Simulation summary

Q: What does r2SCAN with spin-orbit coupling, by independent particles and with the shift to G0W0's gap, where absorption reaches 1 per μm give for BiCaO2Cl in No. 11 (gap: G0W0, wavelength: 589, thickness: 500) (remark: by direct transitions alone, 0.32 eV above the indirect gap)?
A: The photon energy at which absorption reaches 1 per μm with spin-orbit coupling is 5.44 eV.

Task: estimate the r2SCAN with spin-orbit coupling, by independent particles and with the shift to HSE06's gap, where absorption reaches 1 per μm result for ZrMgN2 in No. 141 (gap: HSE06, wavelength: 589, thickness: 500) (remark: 1.02 eV above the gap).
Answer: photon energy at which absorption reaches 1 per μm with spin-orbit coupling 2.57 eV

Task: estimate the r2SCAN with spin-orbit coupling, by independent particles and with the shift to HSE06's gap, where absorption reaches 1 per μm result for BiSb3S6 in No. 11 (gap: HSE06, wavelength: 589, thickness: 500) (remark: by direct transitions alone, 0.26 eV above the indirect gap).
Answer: photon energy at which absorption reaches 1 per μm with spin-orbit coupling 1.53 eV

Task: estimate the r2SCAN with spin-orbit coupling, by independent particles and with the shift to HSE06's gap, where absorption reaches 1 per μm result for BaGeTeO6 in No. 188 (gap: HSE06, wavelength: 589, thickness: 500) (remark: by direct transitions alone, 0.61 eV above the indirect gap).
Answer: photon energy at which absorption reaches 1 per μm with spin-orbit coupling 5.56 eV